{"formula": "aluminium nitride (AlN)", "case": "(V_Al + B_Al) complex, charge -1, spin 1, about C1 symmetry, nucleus: Al with 4 N at 1.87 to 1.95 Å, 1.95 Å from the atom with the most spin", "xc": "PBEsol on HSE06 geometries", "remark": "the isotropic part lacks core polarization", "isotropic ²⁷Al HFCC [MHz]": -10.3, "b(²⁷Al) = (A∥ − A_iso)/2 [MHz]": 0.38}
{"formula": "α-aluminum(III) oxide", "sg": "R-3c", "case": "(V_O + Ga_Al) complex, charge +1, spin 1/2, about C1 symmetry, nucleus: Al with 5 O at 1.78 to 1.96 Å, 2.88 Å from the atom with the most spin", "xc": "PBEsol on HSE06 geometries", "remark": "this charge is never the stable one; the isotropic part lacks core polarization", "isotropic ²⁷Al HFCC [MHz]": 20.6, "b(²⁷Al) = (A∥ − A_iso)/2 [MHz]": 4.03}